With HSE06, we obtain for In3Al3As3N2Sb (Cm) (remark: doubtful: it includes the strain energy of another functional's geometry) an alloy formation enthalpy from the Cm parent compounds In3Al3As5Sb and In3Al3N5Sb of 116.3 meV/atom. Calculations on In3Al3As2N3Sb (Cm) with PET-OMAD-S (machine-learned potential) (remark: doubtful: the cell and its end members may not have kept one structure) yield an alloy formation enthalpy from the Cm parent compounds In3Al3As5Sb and In3Al3N5Sb of 155.5 meV/atom.